Computed values

- cubic perovskite YAlO3 (Pm-3m): r2SCAN formation energy per atom -3.58 eV per atom [measured: YAlO3 (perovskite, Pnma): formation enthalpy -1813.4 kJ/mol (298 K)]
- BaLa2O2 (I4/mmm): HSE06 (remark: doubtful: it includes the strain energy of another functional's geometry) formation energy per atom -2.37 eV per atom
- YAgTe2 (P-3m1): SCAN (remark: doubtful: it includes the strain energy of another functional's geometry) formation energy per atom -1.01 eV per atom
- Hf4Au2AlIn (P4/mmm), 1 + 1 superlattice: r2SCAN formation energy per atom -0.39 eV per atom
- Cu2AlB2 (Cmmm): RPA@r2SCAN formation energy per atom 0.20 eV per atom
- BaSrLa2N2O2 (R3m), 2 + 2 superlattice: PBEsol formation energy per atom -2.04 eV per atom
- CdY3Al2 (P4/mmm): PET-OMat-S (machine-learned potential) formation energy per atom -0.41 eV per atom
- VMoGe4 (Cmme), 2 + 2 superlattice: optPBE-vdW formation energy per atom -0.06 eV per atom
- Al2NbVO8 (Pmma), 2 + 2 superlattice: PBEsol formation energy per atom -2.61 eV per atom
- CaYSeS (P4mm), 2 + 2 superlattice: MACE-MPA-0 (machine-learned potential) formation energy per atom -1.96 eV per atom
- MoAs (P-6m2): RPA@r2SCAN formation energy per atom -0.28 eV per atom
- stannite Cu2CdGeSe4 (I-42m): PBEsol formation energy per atom -0.32 eV per atom
- Zr8Cu2AsP (P4/m), 2 + 2 superlattice: r2SCAN formation energy per atom -0.59 eV per atom
- alpha-AgAlO2: r2SCAN formation energy per atom -2.23 eV per atom
- MnCu4ZnAl2 (P4/mmm): vdW-DF-cx (remark: doubtful: it includes the strain energy of another functional's geometry) formation energy per atom -0.16 eV per atom
- SrCaAg2P2 (P-3m1): PET-OMAD-S (machine-learned potential) formation energy per atom -0.79 eV per atom
- Ag2SnAsS4 (P1): MS1 (remark: doubtful: it includes the strain energy of another functional's geometry) formation energy per atom -0.09 eV per atom
- CrC (P6_3/mmc): r2SCAN formation energy per atom 0.12 eV per atom
- Cd2C3 (C2/m): RPA@r2SCAN formation energy per atom 0.83 eV per atom
- ordered Mo0.5W0.5Fe3 (Amm2), 1 + 1 superlattice: TM (remark: doubtful: it includes the strain energy of another functional's geometry) formation energy per atom 0.09 eV per atom
- Zn4Ga2MgAl (C2/m), 2 + 2 superlattice: MACE-MPA-0 (machine-learned potential) formation energy per atom 0.00 eV per atom
- LaLuK2F8 (P4/mmm), 1 + 1 superlattice: PBEsol formation energy per atom -3.68 eV per atom
- Ru2P2SeS (P-1), 4 + 4 superlattice: SevenNet-l3i5 (machine-learned potential) formation energy per atom -0.53 eV per atom
- BeAl2Te4 (I-4): HSE06 formation energy per atom -0.55 eV per atom
- FeNi2 (P-3m1): LDA (remark: doubtful: it includes the strain energy of another functional's geometry) formation energy per atom 0.00 eV per atom
- CaMgPb2P4 (I-4), 1 + 1 superlattice: PET-OMAD-S+D3(BJ) (machine-learned potential) formation energy per atom -0.04 eV per atom
- ZrSeHBr (R3m): rev-vdW-DF2 formation energy per atom -1.28 eV per atom
- Ga3P2As (I-4m2): r2SCAN formation energy per atom -0.49 eV per atom
- ZrNb2N (P4/nmm): BEEF-vdW (remark: doubtful: it includes the strain energy of another functional's geometry) formation energy per atom -0.80 eV per atom
- LiNbFePb (F-43m): r2SCAN formation energy per atom 0.15 eV per atom
- Fe2CoNi (Pmmm): WC (remark: doubtful: it includes the strain energy of another functional's geometry) formation energy per atom 0.01 eV per atom
- Sr2Fe2As2N (C2/m): HSE06 (remark: doubtful: it includes the strain energy of another functional's geometry) formation energy per atom -0.25 eV per atom